At the LAK with a full core hole on r²SCAN geometries level, an O atom (neighbours Ga at 1.88 Å (which has 5 O), Ga at 2.01 Å (6 O), In at 2.17 Å (6 O), In at 2.34 Å (6 O); 2.69 Å from the defect) at an O vacancy (charge +2; the missing O was bonded to 1 In and 2 Ga; nearest metals Ga at 2.1 Å, In at 2.1 Å, Ga at 2.2 Å, Ga at 2.6 Å and Ga at 3.4 Å) in amorphous In-Ga oxide (In:Ga = 1:2) (1 eV broadening, energy scale calibrated to ZnO's measured peak) (remark: such values missed their lab check; a learned potential made the glass) shows an onset of the O K-edge absorption (where the cross-section reaches 0.25 Mb) of 532.21 eV, a centroid of the O K-edge absorption (over 528 to 548 eV) of 538.74 eV, a peak energy of the O K-edge absorption (1st of 3 peaks) of 534.8 eV, a peak energy of the O K-edge absorption (2nd of 3 peaks) of 538.9 eV and a peak energy of the O K-edge absorption (3rd of 3 peaks) of 541.7 eV.
At the rev-vdW-DF2 level, bilayer CdCl2 (parallel, AbC BcA stacking) (sites lettered from the bottom, anions in capitals) (remark: not checked against measurements) shows a valence band maximum relative to the vacuum above of -8.104 eV and a conduction band minimum relative to the vacuum above of -4.473 eV.
At the DFT-r2SCAN level, near-interface Ga vacancy in a pseudomorphic Al0.5Ga0.5N/GaN(0001) heterostructure (6.2 Å into the GaN from interface 1, the Ga face, (0001), of GaN against Al0.5Ga0.5N, at a site bonded to 4 N) (remark: one site in one model; the same calculation in HSE06 missed its lab check) shows an effective correlation energy U (charge -1) of 0.41 eV and an effective correlation energy U (charge -2) of 0.42 eV.
According to DFT-HSE06, Hf_Si near the o-Hf0.5Zr0.5O2(100)/a-SiO2 interface (1.0 Å into the amorphous SiO2 from interface 2, at a site bonded to 5 O) (remark: one site in one model) has a net spin moment (charge state +2) of 0.00 μB, a length of the Hf atom's shortest bond, to O (charge state +2) of 1.983 Å and an intrinsic atomic orbital (IAO) charge of the Hf atom (charge state +2) of 1.61 e.
According to ωB97X-D3(BJ), the gas-phase ligand exchange WO2Cl2 + HN(CH3)2 → WO2(N(CH3)2)Cl + HCl has a reaction entropy at 298 K and 1 bar of -19.1 J/(mol K) and a zero-point contribution to the reaction enthalpy of -12.1 kJ/mol.
According to rev-vdW-DF2, the reaction Ir(cod)(Cp)* → Ir(cod)* + (Cp)* on Ir(111) precovered with 5.6 CO per nm² (1.61 nm² cell, cod: 1,5-cyclooctadiene) (remark: this method missed its lab check on clean surfaces' barriers; the path may rise further; only an estimate, as no saddle converged) has an activation barrier from the adsorbed reactant of 0.54 eV.
At the PBEsol ΔSCF on r²SCAN+rVV10 geometries level, an O atom (bonded to H and C; donating an H bond to O) of intact adsorbed hexafluoroacetylacetone (enol) on clean Pt(111) (coverage 0.94 per nm²) (remark: its lab check passed, but had no case like this) shows a core-level O 1s binding energy (from the Fermi level, calibrated to one measured line) of 532.00 eV.
According to DD-r²SCAN, La-site Si in hexagonal La2O3 (net spin 0 μB at charge +1 and 1 μB at charge 0) (remark: one charge is never the lowest (negative U); depends on the cell's size) has a transition level above valence band (+1/0) of 5.23 eV and a transition level below conduction band (+1/0) of 0.80 eV.
At the G0W0@ωB97X-D3(BJ)//ωB97X-D3(BJ) level, gaseous InMe2(OtBu) (name: (tert-butoxo)dimethylindium) (remark: not checked against measurements) shows a binding energy of occupied level 14 (counted from the highest, with levels of like energy grouped) of 23.8 eV, a binding energy of occupied level 15 (counted from the highest, with levels of like energy grouped) of 24.1 eV, a binding energy of occupied level 16 (counted from the highest, with levels of like energy grouped) of 24.3 eV, a binding energy of occupied level 17 (counted from the highest, with levels of like energy grouped) of 24.6 eV and a binding energy of occupied level 18 (counted from the highest, with levels of like energy grouped) of 29.2 eV.
According to RPBE on rescaled r²SCAN geometries, an unsupported Ø 0.78 nm nanowire with [100] axial orientation, made of molybdenum silicide (Mo3Si) (space group Pm-3n) (16 atoms per repeat, as Mo12Si4) has a density of states at the Fermi level of 0.980 states/(eV atom).
At the r²SCAN on HSE06 geometries level, a defect pair of Hf-site Ti and an O vacancy in polar orthorhombic HfO2 (space group Pca2_1) (charge -1, spin 1/2, on the O site with 4 Hf at a mean 2.18 Å, about C1 symmetry, nucleus: O with 1 Ti at 2.09 Å and 3 Hf at 2.15 to 2.27 Å, 2.09 Å from the atom with the most spin) (remark: the electron may be partly the host's own; the sign means little, as η is near 1) shows a quadrupole coupling eQVzz/h of ¹⁷O of 1.02 MHz.
At the DFT-r2SCAN level, an extra Ar atom in amorphous TiN (mean over cells) (remark: not checked against measurements; leaves out a cell with no converged saddle; a learned potential made the glass) shows a zero-point correction to the activation energy of permeation (from Ar gas) of 0.04 eV.
According to DFT-r2SCAN, a defect pair of Y-site Zr and an Y vacancy in cubic Y2O3 (space group Ia-3) (in its lowest form at each charge) (remark: not checked against measurements) has a relaxation volume (charge -2, Fermi level at the valence band top) of 3.1 Å³, a relaxation volume (charge -2, Fermi level at the conduction band bottom) of -5.6 Å³, a slope of the formation energy with tensile biaxial strain in the (001) plane (charge -2, Fermi level at the valence band top, minimum over orientations) of -57 meV/%, a slope of the formation energy with tensile biaxial strain in the (001) plane (charge -2, Fermi level at the valence band top, maximum over orientations) of -6 meV/%, a slope of the formation energy with tensile strain under uniaxial stress along [110] (charge -2, Fermi level at the valence band top, minimum over orientations) of -62 meV/% and a slope of the formation energy with tensile strain under uniaxial stress along [110] (charge -2, Fermi level at the valence band top, maximum over orientations) of 44 meV/%.
At the RPBE on r²SCAN geometries level, a Be substitutional in Cu (space group Fm-3m) (remark: not checked against measurements) shows a solution energy (against bulk Be) of 0.12 eV.
At the RPBE//rev-vdW-DF2 level, Me-amd adsorbed on Ru(10-15) precovered with 23.6 B per nm² (1.69 nm² cell, Me-amd: N,N'-dimethylacetamidinate) (remark: the same calculation in rev-vdW-DF2 missed its lab check on clean surfaces; the search may have missed a lower arrangement of the layer) shows a formation energy (against CH4(g), NH3(g) and H2(g)) of 3.01 eV.
According to r²SCAN+rVV10, the etch step CF3I(g) → CF3 (on 1 O) + I (on 2 Zn) (CF3I breaking its C-I bond) on bare (10-10)-oriented wurtzite ZnO surface (1.34 nm² cell) (remark: charges from the smooth valence density) has a Bader charge of the reacting Zn atom at the transition state of 1.22 e, a Bader charge of the reacting O atom at the transition state of -1.09 e, a Bader charge of the reacting C atom at the transition state of 2.07 e and a Bader charge of the reacting I atom at the transition state of -0.21 e.